Simulation summary

r²SCAN+rVV10 run on Te4O9 in #148 finished: formation energy = -1.12 eV/atom
r²SCAN+U run on ordered LaW0.5Mo0.5O3 in #14 finished: formation energy = -2.86 eV/atom
r²SCAN run on Ni7In4Sn3 in #175 finished: formation energy = -0.21 eV/atom
r²SCAN run on CaScGe in #129 finished: formation energy = -0.74 eV/atom
r²SCAN run on ZnCN2 in I-4m2 finished: formation energy = -0.14 eV/atom
r²SCAN run on MnCo6B3 in #186 finished: formation energy = -0.16 eV/atom
r²SCANh run on Ta2VO6 in P42/mnm finished: formation energy = -3.05 eV/atom
r²SCAN run on In8W7Se14S8 in #146 finished: formation energy = -0.72 eV/atom